Simulation summary

| Compound | System | Theory | Remark | Result |
|---|---|---|---|---|
| loss of one F atom from adsorbed RuF4 to the Ru(0001) surface, leaving RuF3* and F* | - | rev-vdW-DF2 | this method missed its lab check | activation barrier relative to the adsorbed reactant 0.17 eV |
| reaction CN* → C* + N* on Rh(111) precovered with 5.0 CH3C per nm² | simulation cell of 1.01 nm² in the surface plane | r²SCAN+rVV10//rev-vdW-DF2 | the same calculation in rev-vdW-DF2 missed its lab check on clean surfaces' barriers; the barrier may be too low, as DFT didn't follow the whole path; the slab's lower magnetic state isn't used | activation barrier relative to the adsorbed reactant 1.91 eV; reverse activation barrier from the separately adsorbed products 2.07 eV; ΔE$_{TS}$ relative to the clean surface (gas-phase reference for both) 0.39 eV |
| NiSi(010) surface step CHCHCHCHCH(ad) → CHCHCHCCH(ad) + H(ad) (Ni/Si-terminated, cell edges b < a < c) | - | rev-vdW-DF2 | this method missed its lab check; the surface itself rearranges | activation barrier relative to the adsorbed reactant 1.22 eV |
| reaction MoO(acac)2(OH)* → MoO2(acac)2* + H* on Mo(110) | acac: acetylacetonate | RPBE//rev-vdW-DF2 | the program warned about an electronic state | activation barrier relative to the adsorbed reactant 1.16 eV |